1. C24H12B2N4S4 [P-1], at 1 GPa: rVV10 (remark: without LO-TO splitting) maximum zone-center phonon frequency (no LO-TO splitting) 3141 cm^-1
2. ordered Cd0.25Zn0.75Se [I-42m]: DFT (PBEsol) mass density 5.459 g/cm^3, average nearest-neighbour interatomic distance 2.466 angstrom, lattice parameter a 5.754 angstrom, c-axis lattice parameter 11.47 angstrom, average Cd-site bond length (4 nearest neighbors) 2.619 angstrom
3. Sn6BiAs [R3m]: DFT (PBEsol) heat of formation 0.00 eV per atom
4. UPd2Ge2 [I4/mmm]: HSE06 hybrid DFT (remark: not the ground state) theoretical band-gap energy 0.00 eV
5. Rh5GaAs [P4/mmm], on the lattice of Pt5GaAs: DFT (PBEsol) density of electronic states g(E) within roughly 0.2 eV on either side of the Fermi level 1.213 states/eV per atom
6. TiNbAlC [P-3m1], P-3m1 order with 0% unlike pairs: r2SCAN meta-GGA lattice parameter a 3.079 angstrom, c-axis lattice parameter 13.86 angstrom, mass density 5.249 g/cm^3, average nearest-neighbour interatomic distance 2.329 angstrom
7. Hf2ZrSn2S10 [P-3m1], on the lattice of Hf2ZrSn2Se10: optB88-vdW theoretical Eg (direct) 1.484 eV
8. Mg3Y3RhAgCu [P-6]: MN12-SX theoretical band-gap energy 0.00 eV